First-principles data

Formula  Space group  Functional  Result
InSnSe3  P-1  r2SCAN+rVV10  average QTAIM atomic volume of In 18.1 Å3; average QTAIM atomic volume of Sn 20.1 Å3; average QTAIM atomic volume of Se 33.1 Å3
Sr$_{2}$IrO$_{3}$  Immm  r2SCAN meta-GGA  average QTAIM atomic volume of Sr 16.2 Å3; average QTAIM atomic volume of Ir 18.4 Å3; average QTAIM atomic volume of O 13.3 Å3
PtZnGa  P4/nmm  r2SCAN meta-GGA  average QTAIM atomic volume of Pt 23.9 Å3; average QTAIM atomic volume of Zn 14.1 Å3; average QTAIM atomic volume of Ga 13.8 Å3
La$_{3}$Pt$_{4}$Zn$_{4}$  Immm  r2SCAN meta-GGA  average QTAIM atomic volume of La 20.7 Å3; average QTAIM atomic volume of Pt 25.9 Å3; average QTAIM atomic volume of Zn 14.7 Å3
LaNiO$_{3}$  Pm$\bar{3}$m  r2SCAN+U  average QTAIM atomic volume of La 17.1 Å3; average QTAIM atomic volume of Ni 6.8 Å3; average QTAIM atomic volume of O 10.7 Å3
CaIn3  P63/mmc  r2SCAN meta-GGA  average QTAIM atomic volume of Ca 14.9 Å3; average QTAIM atomic volume of In 29.6 Å3
Lu$_{2}$PtSi  Amm2  r2SCAN meta-GGA  average QTAIM atomic volume of Lu 15.0 Å3; average QTAIM atomic volume of Pt 28.5 Å3; average QTAIM atomic volume of Si 24.2 Å3
RbPtWO$_{6}$  Imma  r2SCAN meta-GGA  average QTAIM atomic volume of Rb 28.6 Å3; average QTAIM atomic volume of Pt 11.6 Å3; average QTAIM atomic volume of W 8.6 Å3; average QTAIM atomic volume of O 13.9 Å3